Calculated properties

formula, case, method, remark, result
a-In2O3, metal with a share of the trapped electrons at an O vacancy (charge 0), LAK on r2SCAN geometries, "such values missed their lab check, which had only other elements; a learned potential made the glass; most sites may ionize in a larger cell; some sites aren't minima in HSE06; some sites include a lasting rearrangement of the glass", "¹¹⁵In NMR quadrupolar coupling magnitude abs(C_Q), averaged over 21 In sites 208 MHz; min. absolute ¹¹⁵In QCC (C_Q, 21 In sites) 81 MHz; largest ¹¹⁵In NMR quadrupolar coupling magnitude C_Q among 21 sites where the atom in question is indium 398 MHz; ¹¹⁵In C_Q magnitude std. dev. (1σ, 21 In sites) 72 MHz; absolute value of C_Q(¹¹⁵In), averaged over the 4 sites with 3-fold oxygen coordination 272 MHz; absolute value of C_Q(¹¹⁵In), averaged over the 11 sites with 4-fold oxygen coordination 191 MHz"
a-InGaO (In:Ga = 1:1), metal with a share of the trapped electrons at an O vacancy (charge 0), LAK on r2SCAN geometries, "such values missed their lab check, which had only other elements; a learned potential made the glass; some sites may ionize in a larger cell; some sites aren't minima in HSE06; some sites include a lasting rearrangement of the glass", "¹¹⁵In NMR quadrupolar coupling magnitude abs(C_Q), averaged over 17 In sites 295 MHz; min. absolute ¹¹⁵In QCC (C_Q, 17 In sites) 166 MHz; largest ¹¹⁵In NMR quadrupolar coupling magnitude C_Q among 17 sites where the atom in question is indium 422 MHz; ¹¹⁵In C_Q magnitude std. dev. (1σ, 17 In sites) 67 MHz; absolute value of C_Q(¹¹⁵In), averaged over the 12 sites with 4-fold oxygen coordination 293 MHz; absolute value of C_Q(¹¹⁵In), averaged over the 3 sites with 5-fold oxygen coordination 276 MHz"
amorphous InGaZnO_x (In/Ga/Zn molar ratio 3/1/2), metal with a share of the trapped electrons at interstitial H (charge -1; with two electrons trapped on metals), r2SCAN, "such values missed their lab check, which had only other elements; a learned potential made the glass; most sites may ionize in a larger cell; some sites aren't minima in HSE06; some sites include a lasting rearrangement of the glass; most sites are probably less stable than at charge +1", "¹¹⁵In NMR quadrupolar coupling magnitude abs(C_Q), averaged over 28 In sites 266 MHz; min. absolute ¹¹⁵In QCC (C_Q, 28 In sites) 93 MHz; largest ¹¹⁵In NMR quadrupolar coupling magnitude C_Q among 28 sites where the atom in question is indium 419 MHz; ¹¹⁵In C_Q magnitude std. dev. (1σ, 28 In sites) 89 MHz; absolute value of C_Q(¹¹⁵In), averaged over the 10 sites with 3-fold oxygen coordination 334 MHz; absolute value of C_Q(¹¹⁵In), averaged over the 12 sites with 4-fold oxygen coordination 263 MHz"
amorphous In-Ga-Zn oxide (In:Ga:Zn = 4:2:3), nearest metal to an H on metal at an O vacancy holding two H (charge +2), HSE06 on r2SCAN geometries, "such values missed their lab check, which had only other elements; a learned potential made the glass", "¹¹⁵In NMR quadrupolar coupling magnitude abs(C_Q), averaged over 4 In sites 279 MHz; min. absolute ¹¹⁵In QCC (C_Q, 4 In sites) 204 MHz; largest ¹¹⁵In NMR quadrupolar coupling magnitude C_Q among 4 sites where the atom in question is indium 361 MHz; ¹¹⁵In C_Q magnitude std. dev. (1σ, 4 In sites) 75 MHz"